Simulation summary

Al4CoPtRu2(110) slab (P4/mmm), 4.2 Å thin film by r²SCAN → D(E) averaged from about 0.2 eV below to about 0.2 eV above E_F 0.631 states/eV per atom, spin polarization P close to the Fermi level 6.14 %, largest atomic spin magnetic moment 1.500 μ_B
TiNbN2 (P-6m2), (11-20) surface, 8.7 Å film by PBEsol → average nearest-neighbour interatomic distance 2.073 Å, slab thickness d between the centres of the outermost atoms 7.166 Å, minimum atomic pair distance r_min 1.946 Å